DFT results

According to RPBE ΔSCF on r2SCAN+rVV10 geometries, a surface Mo atom (bonded to 10 Mo, and to 3 C of the adsorbate; level with the adsorbate-free surface's top heavy atom) beside intact adsorbed RuCp2 on clean Mo(110) surface (adsorbate coverage of 0.89 per nm²) (remark: its lab check passed, but had no case like this; partly dissociated, with a bond stretched by over 18%) has a BE(Mo 3d5/2) relative to the Fermi edge with single-line experimental calibration of 227.69 eV and a Mo 3d5/2 relative binding energy (substrate line set to zero) of -0.20 eV.

At the r2SCAN ΔSCF on r2SCAN+rVV10 geometries level, a Mo atom (in Cl3HMoO; bonded to O and 3 Cl, and to 2 O of the surface) of the adsorbed product of the step O-MoCl4* + H2O → O-MoCl3(OH)* + HCl (earlier: MoCl5 binds at O-H and loses Cl as HCl) on hydroxylated m-HfO2(-111) slab with 2.3 singly coordinated and 2.3 bridge-bonded OH groups per nm² of surface (adsorbate coverage of 0.76 per nm²) (remark: its lab check passed, but had no case like this; its calibration, in a metal, may not carry over; the product may have lower forms; about the mean of a spin-split line; functionals disagree widely; less sure for a transition metal in a compound) shows a binding energy Eb of the molybdenum 3d5/2 level with respect to the vacuum level of the surface without adsorbates (calibrated to one measured line) of 237.00 eV.

According to RPBE ΔSCF on r2SCAN+rVV10 geometries, a Mo atom (bonded to 4 N) of intact adsorbed Mo(NtBu)2(NMe2)2 on clean Cu(111) surface (adsorbate coverage of 0.67 per nm²) (remark: its lab check passed, but had no case like this; its calibration, in a metal, may not carry over; less sure for a transition metal in a compound) has a BE(Mo 3d5/2) relative to the Fermi edge with single-line experimental calibration of 229.67 eV.

According to PBEsol ΔSCF on r2SCAN+rVV10 geometries, a Mo atom (bonded to 8 C, and to 4 Ru of the surface) of intact adsorbed Mo(C6H6)2 on bare Ru(0001) (coverage 0.99 per nm²) (remark: its lab check passed, but had no case like this; partly dissociated, with a bond stretched by over 18%; its calibration, in a metal, may not carry over; at best metastable, as a reacted form is lower; less sure for a transition metal in a compound) has a BE(Mo 3d5/2) relative to the Fermi edge with single-line experimental calibration of 227.95 eV.

According to HSE06 ΔSCF on r2SCAN+rVV10 geometries, a Mo atom (bonded to 6 F, and to As of the surface) of intact adsorbed MoF6 on GaAs(110) (clean surface) (adsorbate coverage of 0.74 per nm²) (remark: its lab check passed, but had no case like this; its calibration, in a metal, may not carry over; less sure, as electrons probably drifted into a level that the hole pulls down; functionals disagree widely; less sure for a transition metal in a compound) has a binding energy Eb of the molybdenum 3d5/2 level with respect to the vacuum level of the surface without adsorbates (calibrated to one measured line) of 238.41 eV.

At the PBEsol ΔSCF on r2SCAN+rVV10 geometries level, a Mo atom (in C6MoO6; bonded to 6 C, and to 2 Ta of the surface) of reacted Mo(CO)6 (split into C5MoO5 (on Ta) and CO (on Ta)) on bare θ-TaN(0001), ending in Ta (adsorbate coverage of 1.12 per nm²) (remark: its lab check passed, but had no case like this; the surface is metastable, as it has a lower form; its calibration, in a metal, may not carry over; other products may be lower; less sure for a transition metal in a compound) shows a BE(Mo 3d5/2) relative to the Fermi edge with single-line experimental calibration of 227.95 eV.

At the r2SCAN ΔSCF on r2SCAN+rVV10 geometries level, a Mo atom (in ClMoO2; bonded to 2 O and Cl, and to O of the surface) of reacted MoO2Cl2 (split into ClMoO2 (on O and Y) and Cl (on Y)) on fluorinated bixbyite Y2O3(111) slab with 3.1 bridge-site F atoms per nm² of surface (adsorbate coverage of 0.52 per nm²) (remark: its lab check passed, but had no case like this; its calibration, in a metal, may not carry over; other products may be lower; less sure, as electrons probably drifted into a level that the hole pulls down; functionals disagree widely; less sure for a transition metal in a compound) shows a binding energy Eb of the molybdenum 3d5/2 level with respect to the vacuum level of the surface without adsorbates (calibrated to one measured line) of 237.33 eV.

At the RPBE ΔSCF on r2SCAN+rVV10 geometries level, a Mo atom (in C12H30MoN4; bonded to 4 N, and to W of the surface) of reacted Mo(NtBu)2(NMe2)2 (split into C10H24MoN3 (on W) and C2H6N (on W)) on clean W(110) surface (adsorbate coverage of 0.67 per nm²) (remark: its lab check passed, but had no case like this; its calibration, in a metal, may not carry over; other products may be lower; less sure for a transition metal in a compound) shows a BE(Mo 3d5/2) relative to the Fermi edge with single-line experimental calibration of 228.36 eV.

According to r2SCAN ΔSCF on r2SCAN+rVV10 geometries, a Mo atom (in C8H19MoN2S; bonded to 2 N and S, and to O of the surface) of the adsorbed product of the step O-Mo(NtBu)2(NMe2)* + H2S → O-Mo(NtBu)2(SH)* + HNMe2 (earlier: Mo(NtBu)2(NMe2)2 binds at O-H and loses NMe2 as HNMe2) on α-cristobalite SiO2 (101) with silanol number αOH = 4.9 nm⁻² (single silanols) (adsorbate coverage of 0.61 per nm²) (remark: its lab check passed, but had no case like this; its calibration, in a metal, may not carry over; the product may have lower forms; less sure for a transition metal in a compound) has a binding energy Eb of the molybdenum 3d5/2 level with respect to the vacuum level of the surface without adsorbates (calibrated to one measured line) of 236.26 eV.